DFT results

Crystal & Space group & Case & Theory & Result & measured \\
\hline
rhombohedral SSeSr$_2$ & R$\bar{3}$m & - & r²SCAN-L & mean atomic volume 28.9 Å³/atom & - \\
tetragonal CdCu$_3$Pd$_2$ & P4/mmm & - & BEEF-vdW & calculated energy gap 0.00 eV & - \\
monoclinic Br$_7$Ca$_2$IPb$_2$ & Cm & - & PET-OMat-S+D3(BJ) (machine-learned potential) & frequency of the lowest Γ-point optical mode (negative values denote imaginary frequencies) 20.29 1/cm & - \\
tetragonal FrHgLiS$_2$ & I$\bar{4}$m2 & - & r2SCAN & hole effective mass (harmonic mean over directions) 0.610 m_e & - \\
TiNbGa6 & P4/mmm & - & LDA & calculated energy gap 0.00 eV & - \\
orthorhombic GeO$_3$Zn & Amm2 & uniaxial strain ε = +0.8% along [010] & r²SCAN+D3(BJ)-ATM & strain energy per atom 0.588 meV atom⁻¹; longitudinal stress in uniaxial tension (+) or compression (−) 1.681 GPa & - \\
Na2LaScSeS3 & Pm & +1% biaxial strain in the (010) plane & r²SCAN50 & calculated minimum vertical band gap 5.347 eV; strain energy per atom 1.432 meV atom⁻¹; mean in-plane stress (negative in compression) 0.966 GPa & - \\
rhombohedral Hf$_2$N$_6$TaTi$_3$ & R32 & - & r²SCAN+SOC & formation energy from the elements -1.71 eV/atom & - \\
trigonal As$_2$Na$_2$Th & P$\bar{3}$m1 & cell parameters taken from Na$_2$ThP$_2$ & r2SCAN & calculated minimum vertical band gap 1.882 eV & - \\
monoclinic HfSe$_2$Te$_2$Zr & P2/m & - & rev-vdW-DF2 & bulk elastic modulus 30 GPa & - \\
RbLiCdS2 & I-4m2 & - & PBEsol & bulk elastic modulus 27 GPa & - \\
rhombohedral Ge$_2$HfNb & R$\bar{3}$m & - & optB88-vdW & formation energy from the elements -0.35 eV/atom & - \\
ThCr2Si2-type Co$_2$LaP$_2$ & I4/mmm & 4 GPa & LDA & calculated energy gap 0.00 eV & Co2LaP2 (I4/mmm) at ambient pressure: band gap 0 eV (a metal, no gap) \\
Ba2CaPbTe4 & P2/m & - & r2SCAN & ε$_s$ 18.6 & - \\
27R-CSi & - & (0001) in-plane biaxial strain of +1.6% & LAK & calculated minimum vertical band gap 4.057 eV & unstrained CSi (3C, F-43m): smallest direct gap 6.0 eV (298 K) \\
orthorhombic Ba$_2$KO$_5$Sb & Immm & - & SevenNet-l3i5 (machine-learned potential) & formation energy from the elements -2.11 eV/atom & - \\